DFT results

Calculations on SnTlIF2 (P21/m) with r2SCAN+rVV10 yield an abs(C_Q) for I of 164 MHz and a highest nuclear quadrupole resonance frequency of iodine of 46.9 MHz.
Calculations on Al3CuPd (Cmc21) with r²SCAN yield an abs(C_Q) for Cu of 3.89 MHz and a highest nuclear quadrupole resonance frequency of copper of 1.96 MHz.
With r2SCAN+rVV10, we obtain for Pt2CoCs2Se4 (Fmmm) an abs(C_Q) for Co of 113 MHz, a highest nuclear quadrupole resonance frequency of cobalt of 24.1 MHz, a selenium electric field gradient (V_zz) of -11.8 ×10²¹ V/m² and an electric field gradient asymmetry η at the selenium nucleus of 0.79.
With r²SCAN, we obtain for In2Ru2Y5 (Cmce) an abs(C_Q) for In of 180 MHz and a highest nuclear quadrupole resonance frequency of indium of 27.7 MHz.
With r²SCAN, we obtain for MgInGaF6 (P312) an abs(C_Q) for In of 51.9 MHz, a highest nuclear quadrupole resonance frequency of indium of 8.65 MHz, a gallium electric field gradient (V_zz) of 0.96 ×10²¹ V/m², an electric field gradient asymmetry η at the gallium nucleus of 0.00, an abs(C_Q) for Ga of 3.96 MHz and a highest nuclear quadrupole resonance frequency of gallium of 1.98 MHz.
With r2SCAN+U, we obtain for VO9H4P2 (P4/ncc) an abs(C_Q) for H of 0.255 MHz, a highest nuclear quadrupole resonance frequency of hydrogen of 0.196 MHz, a phosphorus electric field gradient (V_zz) of -3.96 ×10²¹ V/m² and an electric field gradient asymmetry η at the phosphorus nucleus of 0.50.
Calculations on GaRuHfSc (P4mm) with r²SCAN yield an abs(C_Q) for Hf of 332 MHz, a highest nuclear quadrupole resonance frequency of hafnium of 71.2 MHz, a ruthenium electric field gradient (V_zz) of 2.33 ×10²¹ V/m², an electric field gradient asymmetry η at the ruthenium nucleus of 0.00, an abs(C_Q) for Ru of 26.0 MHz and a highest nuclear quadrupole resonance frequency of ruthenium of 7.79 MHz.
With r²SCAN, we obtain for K2ZrAs2O8 (P-3) an abs(C_Q) for Zr of 3.36 MHz, a highest nuclear quadrupole resonance frequency of zirconium of 1.01 MHz, an arsenic electric field gradient (V_zz) of -6.26 ×10²¹ V/m², an electric field gradient asymmetry η at the arsenic nucleus of 0.00, an abs(C_Q) for As of 47.1 MHz and a highest nuclear quadrupole resonance frequency of arsenic of 23.5 MHz.